Calculated properties

Calculations on an O vacancy with added Cl near the interface of SiO2 on Si0.75Ge0.25(001) strained to Si (0.3 Å into the Si0.75Ge0.25 from interface 1) with TASK (remark: one site in one model; shallow levels aren't counted) yield a lowest-energy charge state with the Fermi level at the Si0.75Ge0.25 valence band edge of 1 e and a stable charge state for the Fermi level at the Si0.75Ge0.25 conduction band minimum of -1 e.
Calculations on a Si vacancy near the interface of pseudomorphic Si on Si0.75Ge0.25(001) (7.4 Å into the Si from interface 1, at a site bonded to 4 Si) with HISS (remark: one site in one model; shallow levels aren't counted) yield a lowest-energy charge state with the Fermi level at the Si0.75Ge0.25 valence band edge of 1 e and a stable charge state for the Fermi level at the Si0.75Ge0.25 conduction band minimum of -2 e.